First-principles data

crystal & space group & case & theory & remark & result \\
\hline
TiB2 & P6/mmm & interstitial gold diffusion & RPBE on r²SCAN geometries & not checked against measurements; may not be converged with the cell's size & formation energy of the highest transition state for Au migration, referenced to bulk Au 13.76 eV \\
TaN & P-62m & Cu migration by the interstitial mechanism & PBEsol on r²SCAN geometries & not checked against measurements; may not be converged with the cell's size & formation energy of the highest transition state for Cu migration, referenced to bulk Cu 9.00 eV \\